Computed values

Within r²SCAN, the (100) surface plane of K₂Zn₂Si₈O₁₉ in C2 (terminated by O over ZnSiO, from the bulk band edges) is found to have an EA of 1.76 eV. The (20-1) surface plane of Sc₅SiTe₅ in C2/m (terminated by Sc over 3 Te) was studied in r²SCAN+rVV10, where its electron work function equals 4.13 eV. Within HSE06, As on Si's site next to Ti on Si's site in 4H-SiC in P63mc is found to have a binding energy Eb for (As_Si–Ti_Si)⁺ formed from As_Si⁺ + Ti_Si⁰ (energy released on pairing) of -0.03 eV and a binding energy Eb for (As_Si–Ti_Si)⁰ formed from As_Si⁺ + Ti_Si⁻ (energy released on pairing) of 0.50 eV. A palladium vacancy (V_Pd) in LaPdSbO₆ in P312 was studied in HSE06 (remark: further charges may be stable), where its (2-/4-) thermodynamic transition level above the valence band edge equals 2.09 eV and its (2-/4-) thermodynamic transition level below the conduction band edge equals 1.46 eV.